Computed values

Q: What does PBE+D3(BJ) give for a (100)-oriented Al2 As3 Ga1 surface (Imm2) (t_film = 8.1 Å)?
A: The calculated smallest direct gap is 1.375 eV.

Q: What does DFT-PBEsol give for a (001)-oriented Mg1 O3 Si1 surface (C2/m) (t_film = 5.5 Å)?
A: The surface energy is 1.3 J/m².

Task: estimate the DFT-PBE result for the (010) surface of In4AlGaAs6 (Cm) (6.3 Å film) (remark: doubtful: it includes the strain energy of another functional's geometry).
Answer: surface energy 0.5 J/m²

Q: What does PET-OMAD-S (machine-learned potential) give for neutral indium on the aluminum site (In_Al) in Al1 In1 N1 Sb1 (R3m) (28-atom cell, μ_i = μ_i(pure element))?
A: The formation energy is 1.3 eV.

Task: estimate the DFT-PBE result for Si substituting for As (next to 4 B) in Al4B4Sb5As3 (P3m1) (1 in 9) (remark: doubtful).
Answer: net spin moment of the cell 0.231 μB and largest spin moment on one atom 0.025 μB

Task: estimate the DFT-PBE result for K1 Na1 Nb2 O6 (R3).
Answer: formation energy -2.5 eV per atom

Q: What does DFT-r2SCAN give for ordered InP0.5As0.5 (Pmm2) (biaxially strained by +1% in the (100) plane ({110} in cubic notation))?
A: The calculated widest gap near the Fermi level is 0.576 eV and the calculated gap between filled and empty levels is 0.576 eV.

Q: What does DFT-PBE give for a nitrogen-for-arsenic substitution (N_As) (next to 4 Ga) in Al1 As4 Ga2 In1 (R3m) (1/16 substitution)?
A: The substitution energy is 1.7 eV.

Task: estimate the DFT-PBE result for a (100) surface slab of Ge2 Si2 Ta1 W1 (~8 Å thick, indexed on the ordered crystal's axes).
Answer: lattice constant a 3.319 Å, lattice constant b 6.630 Å, mean distance to the nearest neighbour 2.609 Å and height between the outermost atoms 6.951 Å

Q: What does DFT (LDA) give for a (110)-oriented ordered Ge0.5Si0.5O2 surface (I4_1md) (t_film = 6.5 Å)?
A: The calculated band gap is 3.0 eV.

Task: estimate the DFT-PBEsol result for Zn substituting for Pt in PtNi3Al4 (C2/m) (1 in 4).
Answer: density of states within about 0.4 eV of the Fermi level 0.349 states/eV per atom

Q: What does DFT-PBEsol give for InGa3C6N12 (R3)?
A: The mean electronic relative permittivity is 4.504 and the long-wavelength refractive index (mean over directions) is 2.122.